Calculated properties

Pm-3m YbPd(110) on P-4m2 HgCdTe2(100) [zincblende (110)] / r2SCAN+rVV10 with HSE06 band edges (remark: this method failed a lab check: a barrier's change between two metals on one substrate) / electron Schottky barrier -0.519 eV / hole Schottky barrier 0.951 eV
Eu contact to Ge (100) / r2SCAN with HSE06 band edges / electron Schottky barrier 0.271 eV / hole Schottky barrier 0.382 eV